With r2SCAN+rVV10 with HSE06 band edges, we obtain for the Snᵢ defect in orthorhombic tin monoxide (SnO) in Pmn2₁ (at the allowed chemical potentials that minimize its formation energy) (remark: further charges may be stable) a formation energy ΔEf with the Fermi level at the center of the bandgap of 2.21 eV.

With HSE06, we obtain for an Y_Al-Y_Al pair in α-aluminum oxide a binding energy of the complex for Y_Al (q = +1) + Y_Al (q = +1) → (Y_Al–Y_Al) (q = +2) (positive = bound) of 0.05 eV, a binding energy of the complex for Y_Al (q = 0) + Y_Al (q = +1) → (Y_Al–Y_Al) (q = +1) (positive = bound) of 0.26 eV, a binding energy of the complex for Y_Al (q = 0) + Y_Al (q = 0) → (Y_Al–Y_Al) (q = 0) (positive = bound) of 0.10 eV and a binding energy of the complex for Y_Al (q = 0) + Y_Al (q = 0) + e⁻ → (Y_Al–Y_Al) (q = -1) (positive = bound) of 0.34 eV.

With r2SCAN+rVV10, we obtain for the monoclinic CsBiGeS₄ (010) surface in P2₁/c (terminated by half a plane of S, with half a plane of S, S, Bi, Ge, Cs₂S₂, Ge, Bi, S and 2 S beneath, from the bulk band edges) an E_vac − E_CBM of 3.94 eV.

With r²SCAN, we obtain for the orthorhombic Zn₂SnGeN₄ (110) surface in Pmn2₁ (Sn-terminated, with N beneath, from the bulk band edges) an E_vac − E_CBM of 4.09 eV.

Calculations on a substitutionally disordered alloy of Ta₀.₅Nb₀.₅S₂ in P6₃/mmc with r2SCAN+rVV10 yield an enthalpy of formation of -1.22 eV per atom.

With HSE06, we obtain for the Mg_Al defect in rhombohedral MgAl₂TiO₆ in R3 (position 3a, x/a = 0, y/b = 0, z/c = 0.71) (remark: further charges may be stable) a (0/-) charge transition level above the VBM of 0.74 eV and a (0/-) charge transition level below the CBM of 4.50 eV.

Calculations on a dilute Mo impurity in hexagonal ThRhGa in P-62m with r²SCAN (remark: it replaces Rh) yield a ΔH_sol at saturation of 0.95 eV and a ΔV of 3.6 Å³ per solute atom.

With r2SCAN+rVV10 with HSE06 band edges, we obtain for the Nᵢ defect in monoclinic La₄N₂Se₃ in C2/c (at the allowed chemical potentials that minimize its formation energy) (remark: further charges may be stable) a formation energy at the VBM for charge state +3 of -0.37 eV, a formation energy at the VBM for charge state +2 of 0.56 eV, a formation energy at the VBM for charge state +1 of 1.26 eV, a formation energy at the VBM for charge state 0 of 2.58 eV, a formation energy at the VBM for charge state -1 of 3.98 eV and a formation energy at the VBM for charge state -2 of 6.43 eV.

With r2SCAN+rVV10 with HSE06 band edges, we obtain for the Mgᵢ defect in trigonal BaMg₂P₂ in P-3m1 (at the allowed chemical potentials that minimize its formation energy) (remark: further charges may be stable) a formation energy ΔEf with the Fermi level at the center of the bandgap of 0.06 eV.

With r²SCAN, we obtain for a self-trapped electron in Ag2ZnSnS4 in I-42m (remark: no self-trapped carrier was found) a polaron self-trapping energy of 0.00 eV.

With r2SCAN with HSE06 band edges, we obtain for the Sn_In defect in hexagonal InAlO₃ in P6₃/mmc (at the allowed chemical potentials that minimize its formation energy) (remark: further charges may be stable) a formation energy at the VBM for charge state +1 of -2.88 eV and a formation energy at the VBM for charge state -1 of 5.99 eV.

With r²SCAN, we obtain for the hexagonal TmAuIn (11-21) surface in P-62m (AuIn-terminated, with Tm beneath and, on the other side, terminated by 2 Au, with 2 Tm beneath) an average surface energy of 1.12 J/m2 and a directionally averaged mean tensile surface stress f of 1.4 N/m.

With r2SCAN+rVV10 with HSE06 band edges, we obtain for the V_Rb defect in hexagonal rubidium disulfide (Rb₂S₂) in P-62m (Wyckoff position 3g (0.64, 0, 0.5)) (remark: further charges may be stable) a (0/-) charge transition level above the VBM of 1.42 eV and a (0/-) charge transition level below the CBM of 1.26 eV.

Calculations on the Na_Ca defect in monoclinic NaCa₂IO₆ in P2₁/c with r2SCAN with HSE06 band edges (remark: further charges may be stable) yield a photoluminescence linewidth at 300 K for recombination of a conduction-band electron with the defect in charge state 0 of 0.71 eV.

Calculations on the (100) surface of CrNbSe5 in P21/m (ending in Se over Se and Se) with r2SCAN+rVV10 yield a local magnetic moment of the topmost Cr atoms of 2.82 μ_B.

With r2SCAN+rVV10, we obtain for the (100) surface of tetragonal carbon dioxide (CO₂) in P4₂/mnm (O-terminated, with C beneath, from the bulk band edges) a valence band maximum below the vacuum level of 9.28 eV.